Simulation summary

Formula; Space group; System; Theory; Result
monoclinic HfZrTa2O9; Pm; -; DFT-HSE06; lattice thermal conductivity along the most conductive direction at room temperature from the Boltzmann transport equation with HSE06 14.30 W m⁻¹ K⁻¹
1T-titanium diselenide; P-3m1; -; r2SCAN+D4, for the best-conducting or the mean polarisation; interband onset energy (interband ε₂ = 1, best-conducting or average polarisation) 0.39 eV
orthorhombic silicon dicarbide; Pbam; -; r2SCAN+rVV10; incompressibility 235 GPa
Pd3SnO8; P21/c; temperature: 300; DFT-r2SCAN; "maximum directional lattice thermal conductivity at room temperature from the Boltzmann transport equation with r2SCAN 37.19 W m⁻¹ K⁻¹; direction-averaged phonon thermal conductivity of the isotopically pure crystal at room temperature from the Boltzmann transport equation with r2SCAN 31.79 W m⁻¹ K⁻¹; proportion of heat-carrying phonon scattering due to four-phonon interactions in an r2SCAN BTE calculation at room temperature 4.2 %; MFP below which phonons contribute 50% of κ_lat at room temperature (r²SCAN, BTE) 137.4 nm; a-axis lattice thermal conductivity at room temperature (r2SCAN, phonon BTE) 32.87 W m⁻¹ K⁻¹; phonon thermal conductivity along b at room temperature from r²SCAN Boltzmann transport calculations 26.94 W m⁻¹ K⁻¹"
CuAl2-type dimolybdenum boride; -; (101)-oriented surface; DFT-r2SCAN; work function 4.0 eV
cubic PbHg3Ti4O12; Im-3; (110)-oriented surface; DFT-r2SCAN; surface energy γ 1.0 J/m2
monoclinic Bi13As2; C2/m; -; r2SCAN+rVV10; "ρ 9.60 g/cc; cohesive energy per atom 2.56 eV atom⁻¹; DOS at the Fermi level 0.472 per eV per atom"
RbCu2SiS2F3; P-4; -; DFT-HSE06; computed band gap Eg 2.0 eV
CsSrAsO3; P213; -; DFT-r2SCAN; incompressibility 35 GPa
cubic Hf(TeO3)2; Pa-3; -; r2SCAN+rVV10; "modulus of rigidity 24 GPa; Young's modulus (Y) 58 GPa"
La2Si2As2P3H; P21; -; DFT-PBEsol; "ρ 4.69 g/cc; energy above the lowest-energy combination of other phases 7 meV per atom"
Fe4Co3Al; Im-3m; -; DFT-r2SCAN; volume 12 Å3/atom
TlYSiO4; Pnma; -; DFT-r2SCAN; volume 15 Å3/atom
orthorhombic CuSiB6; Pbca; no spin; DFT-HSE06; volume 9 Å3/atom
CdI2-type zirconium diselenide; -; -; G₀W₀@r2SCAN, with spin-orbit coupling where it matters, at 300 K; m*_DOS (electrons, G0W0) 1.67 m₀
tetragonal BeB2Se4; I-4; -; DFT-HSE06; computed min. direct gap 2.82 eV